DFT results

cubic LaZn(111)/tetragonal CdZnTe$_{2}$(001) [zincblende (100)] junction, fit 4 by r²SCAN+rVV10 => minimum interfacial distance 2.46 Å, interface dipole Δ -0.204 eV
Fd-3m Ca2Ta2O7(100) on I41/a CaWO4(001) by r²SCAN+rVV10 with HSE06 band edges => valence band offset E$_{v}$(Ca$_{2}$Ta$_{2}$O$_{7}$) − E$_{v}$(CaWO$_{4}$) 1.35 eV, conduction band offset E$_{c}$(Ca$_{2}$Ta$_{2}$O$_{7}$) − E$_{c}$(CaWO$_{4}$) -0.523 eV